## Ge1 Ni6 Zn2, (10-10)-oriented film, about 12 Å thick, orientation given in the ordered crystal's axes, with palladium in place of the outermost nickel
AM05 results
electronic DOS in a window of about ±0.2 eV centered on the Fermi energy: 0.722 states/eV per atom

## Al2 Ga1 Ti3, (100)-oriented film, film thickness ca. 8 Å, Miller indices {112} referred to the underlying tetragonal lattice
WC results
electronic DOS in a window of about ±0.2 eV centered on the Fermi energy: 1.217 states/eV per atom

## ordered Hf2In0.5Ga0.5N (P-6m2)
r2SCAN+SOC results
electronic DOS in a window of about ±0.2 eV centered on the Fermi energy: 0.286 states/eV per atom

## Cu1 Rh3 Ti2 (P-3m1), (10-10) surface plane, 3.7-Å-thick slab
rev-vdW-DF2 results
electronic DOS in a window of about ±0.2 eV centered on the Fermi energy: 0.959 states/eV per atom

## N5 Sc6 (C2/m), (110) surface plane, 9.1-Å-thick slab
DFT-r2SCAN results
electronic DOS in a window of about ±0.2 eV centered on the Fermi energy: 0.532 states/eV per atom

## Al1 Si1 Y1 (I4_1md), (110) surface plane, 5.7-Å-thick slab
DFT-r2SCAN results
electronic DOS in a window of about ±0.2 eV centered on the Fermi energy: 0.468 states/eV per atom

## C1 Hf1 Ti2 (Cmmm), (100) surface plane, 4.6-Å-thick slab
DFT (LDA) results
electronic DOS in a window of about ±0.2 eV centered on the Fermi energy: 1.372 states/eV per atom

## Al8 Si1 (I4/mmm), (101) surface plane, 10.8-Å-thick slab
DFT-PBEsol results
remark: doubtful
electronic DOS in a window of about ±0.2 eV centered on the Fermi energy: 0.391 states/eV per atom

## Au2 Sn1 Sr1 Zn1 (I-4m2), (100) surface plane, 8.8-Å-thick slab
SG4 results
electronic DOS in a window of about ±0.2 eV centered on the Fermi energy: 0.441 states/eV per atom

## C4 Nb1 Ta2 W1 (R3m), (11-20) surface plane, 6.2-Å-thick slab
DFT-r2SCAN results
electronic DOS in a window of about ±0.2 eV centered on the Fermi energy: 0.403 states/eV per atom

## Au1 Hf1 In1 (I4/mmm), (110) surface plane, 9.5-Å-thick slab
DFT-HSE06 results
electronic DOS in a window of about ±0.2 eV centered on the Fermi energy: 0.373 states/eV per atom

## Cr4 V1 W3 (P4/mmm), (110) surface plane, 4.2-Å-thick slab
HSEsol results
electronic DOS in a window of about ±0.2 eV centered on the Fermi energy: 1.012 states/eV per atom

## Ba1 In6 Pt4 (I-42m), (001) surface plane, 10.0-Å-thick slab
DFT-r2SCAN results
remark: doubtful
electronic DOS in a window of about ±0.2 eV centered on the Fermi energy: 0.639 states/eV per atom

## VMoO5 (Cm), (010) surface, 5.6 Å film
BLYP results
electronic DOS in a window of about ±0.2 eV centered on the Fermi energy: 0.220 states/eV per atom

## WCo2Al (P4/mmm), (110) surface, 9.6 Å film
DFT (LDA) results
electronic DOS in a window of about ±0.2 eV centered on the Fermi energy: 0.808 states/eV per atom

## VW (Cmmm)
r2SCAN+D3(BJ)-ATM results
electronic DOS in a window of about ±0.2 eV centered on the Fermi energy: 0.889 states/eV per atom
Fermi velocity averaged over the Fermi surface: 5.039 10⁵ m/s

## Hf2 Mg1 S4 (C2/m), (001) surface plane, 16.4-Å-thick slab
DFT-PBEsol results
electronic DOS in a window of about ±0.2 eV centered on the Fermi energy: 0.329 states/eV per atom

## LaY5Sb6 (C2/m), (010) surface, 13.1 Å film
DFT-PBEsol results
electronic DOS in a window of about ±0.2 eV centered on the Fermi energy: 0.319 states/eV per atom

## MgZrPd2 (Fm-3m), (110) surface, 4.6 Å film
rVV10 results
electronic DOS in a window of about ±0.2 eV centered on the Fermi energy: 0.926 states/eV per atom

## Au1 Ni1 Y1 (P2_1/c), (001) surface plane, 6.8-Å-thick slab
DFT-HSE06 results
electronic DOS in a window of about ±0.2 eV centered on the Fermi energy: 0.441 states/eV per atom

## RhNi2Al3 (P4/mmm), (110) surface, 12.3 Å film
HISS results
electronic DOS in a window of about ±0.2 eV centered on the Fermi energy: 0.295 states/eV per atom

## Fe2 Si1 (P-3m1), (11-20) surface plane, 5.8-Å-thick slab
DFT-PBEsol results
electronic DOS in a window of about ±0.2 eV centered on the Fermi energy: 0.932 states/eV per atom
DOS spin polarization near EF: -29.83 %
largest single-site spin moment (m_max): 2.497 μ_B

## Co2 Fe3 Ni7 (C2), (001) surface plane, 18.1-Å-thick slab
DFT-PBEsol results
electronic DOS in a window of about ±0.2 eV centered on the Fermi energy: 0.864 states/eV per atom
largest single-site spin moment (m_max): 2.832 μ_B

## TiRu4Ge3 (I4/mmm), (100) surface, 10.6 Å film
DFT-r2SCAN results
remark: doubtful
electronic DOS in a window of about ±0.2 eV centered on the Fermi energy: 0.466 states/eV per atom